Calculated properties

[PBEsol] tetragonal indium monobismuthide [P4/nmm, tetragonal], (001) plane strained biaxially by +2.4%: average band velocity magnitude at E_F = 6.831 10⁵ m/s, mean in-plane normal stress in the tension-positive convention = 1.143 GPa